Calculated properties

Q: What does DFT (PBEsol) give for Al2As2InP (P3m1)?
A: The formation energy referenced to the P3m1 phases of InAl2As3 and InAl2P3 is 9.566 meV atom⁻¹.

Q: What does DFT (PBE) give for Al4As3In2P3 (P3m1) (remark: doubtful: it includes the strain energy of another functional's geometry)?
A: The formation energy referenced to the P3m1 phases of InAl2As3 and InAl2P3 is 16.39 meV atom⁻¹.